vdW-DF2 run on orthorhombic MgCdNi4Ga2 (Cmmm) finished: density of states N(E) averaged over approximately EF ± 0.2 eV = 0.652 states/eV per atom
WC run on SrGaBi2 (P4/mmm) finished: density of states N(E) averaged over approximately EF ± 0.2 eV = 0.376 states/eV per atom, mean Fermi velocity ⟨vF⟩ = 8.422 10⁵ m/s
mBEEF run on orthorhombic Fe5B2 (Cmmm) finished: density of states N(E) averaged over approximately EF ± 0.2 eV = 0.429 states/eV per atom, electron spin polarization in an energy window around EF = -0.32 %, highest spin moment of any atom = 2.684 Bohr magnetons
r²SCAN+rVV10 run on hexagonal Cd4Pd2GaAl (P-6m2), ε_biax = +2.4% in the (0001) plane, all other strains zero finished: density of states N(E) averaged over approximately EF ± 0.2 eV = 0.234 states/eV per atom
DFT (PBEsol) run on monoclinic Hf2Ti2Si3 (C2/m) finished: density of states N(E) averaged over approximately EF ± 0.2 eV = 0.618 states/eV per atom
WC run on MnCo (Pm-3m), +3% uniaxial strain along [001] finished: density of states N(E) averaged over approximately EF ± 0.2 eV = 0.905 states/eV per atom, mean Fermi velocity ⟨vF⟩ = 3.139 10⁵ m/s, electron spin polarization in an energy window around EF = 81.29 %, highest spin moment of any atom = 2.698 Bohr magnetons
vdW-DF-cx run on tetragonal MnNiS2 (P-4m2) finished: density of states N(E) averaged over approximately EF ± 0.2 eV = 0.592 states/eV per atom, mean Fermi velocity ⟨vF⟩ = 2.880 10⁵ m/s
LDA (VWN) run on tetragonal Mo2Mn (I4/mmm), same cell size and shape as Nb2Mn finished: density of states N(E) averaged over approximately EF ± 0.2 eV = 1.341 states/eV per atom, mean Fermi velocity ⟨vF⟩ = 2.655 10⁵ m/s, electron spin polarization in an energy window around EF = 50.25 %, highest spin moment of any atom = 2.185 Bohr magnetons
hybrid DFT (HSE06) run on B20 CrGe (P213), under 9 GPa finished: density of states N(E) averaged over approximately EF ± 0.2 eV = 0.271 states/eV per atom, electron spin polarization in an energy window around EF = -99.80 %, highest spin moment of any atom = 2.160 Bohr magnetons
DFT-LDA run on tetragonal SrAg2Si2 (I4/mmm), biaxial ε∥ = -1%, (001) plane finished: density of states N(E) averaged over approximately EF ± 0.2 eV = 0.290 states/eV per atom
TM run on rhombohedral CoPtCu5 (R3m), biaxial ε∥ = +2.4%, (0001) plane finished: density of states N(E) averaged over approximately EF ± 0.2 eV = 0.485 states/eV per atom, electron spin polarization in an energy window around EF = -28.78 %, highest spin moment of any atom = 1.773 Bohr magnetons
DFT (r2SCAN) run on SrCaCu2O4 (I4/mmm) finished: density of states N(E) averaged over approximately EF ± 0.2 eV = 0.183 states/eV per atom
DFT (PBEsol) run on ZrTa2C3 (I4/mmm), -2.4% uniaxial strain along [100] finished: density of states N(E) averaged over approximately EF ± 0.2 eV = 0.298 states/eV per atom, strain energy = 10.21 meV atom⁻¹, σ (uniaxial, tension positive) = -11.96 GPa
SCAN run on orthorhombic NbMoNi3Al3 (Pmm2) finished: density of states N(E) averaged over approximately EF ± 0.2 eV = 0.770 states/eV per atom
MS-PBEl run on cubic CoInSn (F-43m) finished: density of states N(E) averaged over approximately EF ± 0.2 eV = 0.701 states/eV per atom, mean Fermi velocity ⟨vF⟩ = 5.967 10⁵ m/s
optB88-vdW run on trigonal Ta2MoSe4Te2 (P3m1) finished: density of states N(E) averaged over approximately EF ± 0.2 eV = 0.724 states/eV per atom